First-principles data

rutile MgF2 in P42/mnm, -0.8% uniaxial strain along [110]
functional: vdW-DF-C09
direction-averaged hole mass m_h (harmonic mean): 3.073 m₀
ΔE vs. the undeformed cell: 0.459 meV atom⁻¹
σ_uniaxial (tensile > 0): -1.626 GPa

cubic CsCdCl3 in Pm-3m, -1.5% biaxial strain in the (001) plane
functional: PBEsol
ΔE vs. the undeformed cell: 3.145 meV atom⁻¹
average in-plane stress (tensile positive): -1.182 GPa

MgCdCl4, sheet, on the lattice of MgZnCl4
functional: HSE06
electron affinity: 2.8 eV

copper gallium sulfide (CuGaS2) in P3m1, (0001) in-plane biaxial strain of -1.5%
functional: PBE
remark: doubtful
ΔE vs. the undeformed cell: 4.042 meV atom⁻¹

Pt2Si3 in P6_3/mmc
functional: r²SCAN+SOC
remark: doubtful: it includes the strain energy of another functional's geometry
ΔE_f: -0.5 eV atom⁻¹

ZrHf3Si4 in Pc
functional: r2SCAN
theoretical density: 8.985 g/cm³
average nearest-neighbour interatomic distance: 2.578 angstrom
unit-cell edge length a: 6.463 angstrom
lattice parameter b: 6.896 angstrom
unit-cell parameter c: 6.463 angstrom
∠(a, c) of the conventional cell: 108.5 °

Hf3V2N5 in Immm
functional: PBEsol
net magnetic moment μ: 0.3 Bohr magnetons per atom

Cs2SnPbCl3Br3 in Pm, at 3 GPa
functional: PBE
unit-cell edge length a: 7.612 angstrom
lattice parameter b: 5.881 angstrom
unit-cell parameter c: 7.602 angstrom
theoretical density: 4.578 g/cm³
average nearest-neighbour interatomic distance: 2.944 angstrom
volume strain ε_V: -11.63 %

BiSbTe3 in P3m1, at 2 GPa
functional: GLLB-SC
calculated E_g: 0.4 eV

Li2BiAsF12 in P-1, +0.5% uniaxial strain parallel to [001]
functional: HSE06@PBE
calculated direct band gap: 4.911 eV

GeSnO3 in Amm2
functional: GW (G0W0@PBE)
calculated E_g: 2.1 eV

Nb5MoC3B3 in P3m1
functional: PBE
volume per atom: 12 A^3/atom

CaCr4O8 in R-3m
functional: PBEsol
calculated E_g: 0.0 eV

CuBiO2 in Immm, -2.25% biaxial strain parallel to (010), zero out-of-plane strain
functional: LAK
average electron effective mass: 0.40 m₀

GaLuO3 in R-3
functional: PBEsol
volume per atom: 11 A^3/atom

HfPtSSe3, two-dimensional (2D) nanosheet
functional: PBE
average electron effective mass: 0.51 m₀

Hf3NbO8 in Pmm2, -0.75% uniaxial strain parallel to [001]
functional: PET-OMAD-S (machine-learned potential)
volume per atom: 11 A^3/atom

HfZrCN in P2/m
functional: MACE-MPA-0 (machine-learned potential)
volume per atom: 12 A^3/atom

AuIn2Sn2 in C2/c, +2.4% uniaxial strain along [001]
functional: r2SCAN
remark: doubtful
ΔE vs. the undeformed cell: 1.330 meV atom⁻¹

TaNbAl6 in P4/mmm
functional: PW91
density of states within about 0.2 eV of the Fermi energy: 0.542 states/eV per atom

Sr2PtTeO6 in I4/m
functional: SevenNet-l3i5 (machine-learned potential)
lowest Γ-point phonon frequency excluding acoustic modes (imaginary reported as negative): -78.13 cm^-1

CaMgGe in F-43m, (111) in-plane biaxial strain of -3%
functional: r2SCAN
ΔE vs. the undeformed cell: 13.53 meV atom⁻¹
average in-plane stress (tensile positive): -2.772 GPa

ZrTaCN in P3m1, (0001) in-plane biaxial strain of -1%
functional: PBEsol
density of states within about 0.2 eV of the Fermi energy: 0.230 states/eV per atom
average Fermi velocity: 5.375 10⁵ m/s

bcc iron in Im-3m
functional: LDA
bulk modulus B: 257 GPa
experiment: bulk modulus = 160 GPa (approximate value)